rev-vdW-DF2//r2SCAN+rVV10 predicts that the (-111) surface of monoclinic HfO2, bare at first, then loaded with 3.1 HCl per nm² (1.31 nm² cell) (remark: a rebuilt layer, which a real surface needn't reach) has a vacuum potential energy step change from the unmodified surface, relative to the deep-slab potential of 0.67 eV.